Simulation summary

## diffusion of the pair of substitutional Cl and a vacancy on Al sites along the Σ5 (310)[001] symmetric tilt grain boundary in θ-CuAl2
RPBE results
remark: not checked against measurements
defect segregation energy with respect to bulk CuAl2 (negative = bound): -1.36 eV